| crystal | space group | case | functional | remark | result | observed |
|---|---|---|---|---|---|---|
| Sc2In3(100) slab | P4/m | slab thickness = 3.5 Å | r2SCAN | - | mean distance to the nearest neighbour 2.967 Å; distance between the film's outermost nuclei 2.681 Å; shortest distance between two atoms 2.949 Å | - |
| Zr2PS2 | R-3m | point defect Se_S, site fraction 1/14 | MACE-MPA-0 (machine-learned potential) | doubtful: it includes the strain energy of another functional's geometry | substitution energy 0.26 eV | - |
| In2S2Se | I41md | P substituting for S, 1 in 16 | r2SCAN | - | net spin moment of the cell 1 μB; largest spin moment on one atom 0.462 μB | - |
| Cu2Al5 | - | thin film exposing the (101) face, around 8 angstroms thick, outermost copper swapped out for nickel | PBEsol | - | work function 4.27 eV | - |
| ordered Zr0.6Ti0.4N | I4/mmm | point defect V_Zr^{×} (site 1 of 2), supercell size: 50 atoms, reference: pure elements | PET-OMat-S (machine-learned potential) | - | formation energy 3.15 eV | - |
| ZrSnTeS3 | - | point defect Bi_S (site 1 of 3) in a sheet, site fraction 1/18 | PBEsol | - | work function 5.10 eV | - |
| Fe7Co5PdNi | P4mm | - | PBEsol | - | lattice constant a 2.729 Å; lattice constant c 21.27 Å | - |
| Au4AgCu2 | Pbam | neutral Cu-on-Ag antisite, 28-atom cell | HSE06 | - | density of states within about 0.4 eV of the Fermi level 0.247 states/eV per atom | - |
| ordered BiAl0.25Ga0.75O3 | P2 | - | r2SCAN | - | density 7.593 g/cm³; mean distance to the nearest neighbour 1.901 Å; lattice constant a 5.128 Å; lattice constant b 9.951 Å; lattice constant c 5.417 Å; β of the conventional cell 90.36 ° | - |
| SnSe5 | C2/m | point defect Al_Sn, site fraction 1/6 | r2SCAN+D3(BJ) | - | substitution energy -0.54 eV | - |
| Ag2SiSe3(100) slab | Cmc21 | slab thickness = 18.0 Å | LDA | - | electron affinity 4.69 eV | - |
| Ta2Si | I4/mcm | Zn substituting for Ta, 1 in 16 | optPBE-vdW | - | density of states within about 0.4 eV of the Fermi level 0.578 states/eV per atom | - |
| BGe5N8 | Cc | middle pair | r2SCAN | - | net spin moment of the cell 2 μB; largest spin moment on one atom 0.251 μB | - |
| AgSn2Sb | R-3m | Pb substituting for Sn, 1 in 14 | r2SCAN+SOC | doubtful: it includes the strain energy of another functional's geometry | substitution energy -0.05 eV | - |
| WCo2Pt | I-4m2 | point defect V_Co^{×} (site 2 of 2), periodic cell with 36 atoms | r2SCAN | - | mean outward shift of the defect site's first shell of neighbours -0.014 Å; largest shift of a host atom 0.033 Å | - |
| Ti3VC2N2 | Cm | point defect v_N^{×} (next to 5 Ti and 1 V), supercell size: 32 atoms, reference: pure elements | r2SCAN | - | formation energy 2.53 eV | - |
| TiVZn4 | P4/mmm | (110) surface, 3.8 Å film | WC | doubtful | density of states within about 0.2 eV of the Fermi level 0.805 states/eV per atom | - |
| Ta2Ru | P-3m1 | point defect Hf_Ta (next to 5 Ru and 3 Ta), site fraction 1/24 | PBEsol | - | substitution energy -0.21 eV | - |
| IrRhZnGa(110) slab | F-43m | slab thickness = 8.5 Å | HSE12 | - | theoretical band gap 0.00 eV | - |
| Rb2KRhCl6 | P-3m1 | - | PBEsol | doubtful | hole mass (harmonic mean over directions) 4.615 m_e | - |
| Hf3RhCo2 | P4/mmm | point defect Fe_Co, site fraction 1/8 | PBEsol | - | density of states within about 0.4 eV of the Fermi level 0.898 states/eV per atom; spin polarisation near the Fermi level -1.46 % | - |
| FeCoPd2 | I4/mmm | - | PET-OMat-S (machine-learned potential) | - | volume 13.5 Å³/atom | - |
| Ti3Ni2Au3 | P-62m | point defect Ta_Ti, site fraction 1/9 | r2SCAN | - | substitution energy 0.91 eV | - |
| Y2Sc4Sn3O2(101) slab | I4/mmm | slab thickness = 12.8 Å | optB88-vdW | - | work function 2.61 eV | - |
| polar orthorhombic ZrO2 | - | - | SevenNet-0 (machine-learned potential) | - | formation energy -3.35 eV/atom | ZrO2 (monoclinic, P21/c): formation enthalpy = -1080 kJ/mol (298 K) |
| YAg8 | I4/mmm | (110) surface, 6.2 Å film | PBEsol | - | density of states within about 0.2 eV of the Fermi level 0.399 states/eV per atom | - |
| TaW4Mo4(100) slab | I4/mmm | slab thickness = 4.7 Å | HSE06 | - | theoretical band gap 0.00 eV | - |
| OsRu2Pd4 | C2/m | - | PBEsol | - | formation energy 0.14 eV/atom | - |
| ordered Al1.5In0.5B2Sb3As | Cm | - | rev-vdW-DF2 | - | density of states within about 0.4 eV of the Fermi level 0.111 states/eV per atom; energy of mixing from In2B2Sb3As and Al2B2Sb3As in the P3m1 structure 5.751 meV/atom | - |
| Mg2Zn4InGa3O12 | Pm | - | LDA | - | hole mass (harmonic mean over directions) 0.909 m_e; energy of mixing from MgZn2In2O6 and MgZn2Ga2O6 in the R3m structure 46.83 meV/atom | - |
| Sc3MnS6 | R3 | point defect Pb_Sc (site 1 of 3), site fraction 1/9 | HSE06 | - | density of states within about 0.4 eV of the Fermi level 0.150 states/eV per atom; spin polarisation near the Fermi level 88.27 %; net spin moment of the cell 11 μB; largest spin moment on one atom 4.511 μB | - |
| ordered MoS0.75Se0.5Te0.75 | Pm | point defect S_Te^{×} (site 3 of 3), supercell size: 24 atoms, reference: pure elements | HSE06 | doubtful: it includes the strain energy of another functional's geometry | formation energy -0.80 eV | - |